crystal; symmetry; theory; result
Zn3Sn intermetallic; P-1; r²SCAN; "unscreened free-electron (Drude) plasma energy 6.97 eV; minimum unscreened plasma energy over polarizations 5.62 eV; energy of the lowest-lying plasmon 12.59 eV; plasmonic figure of merit −ε′/ε″ at 633 nm 0.82; solar absorptance at zero transmittance 21 %; T_lum (film thickness 10 nm) 10 %"
ordered Ba2.5Sr0.5Bi2; C2/m; r²SCAN+rVV10; "5p orbital population per Ba atom (occupied states) 6.0; occupied Ba 5p band center relative to the Fermi level -14.47 eV; 6s orbital population per Bi atom (occupied states) 1.8; occupied Bi 6s band center relative to the Fermi level -10.24 eV; 6p orbital population per Bi atom (occupied states) 4.9; occupied Bi 6p band center relative to the Fermi level -1.77 eV"
Ce4FeBi2; I4/mmm; r²SCAN+rVV10; "Im ε_inter at ħω = 0.5 eV 41; Im ε_inter at ħω = 0.75 eV 24; Im ε_inter at ħω = 1 eV 16; Im ε_inter at ħω = 1.25 eV 9.5; Im ε_inter at ħω = 1.5 eV 10; Im ε_inter at ħω = 2 eV 15"
Ba2MnNpS6; C2/m; r²SCAN; "E_VBM − E_VBM(opposite spin) 0.24 eV; E_CBM(opposite spin) − E_CBM 1.12 eV"